Within MS-PBEl, Cl2F2La2Se (No. 166) (remark: doubtful: it includes the strain energy of another functional's geometry) is found to have an energy of formation of -2.98 eV/atom.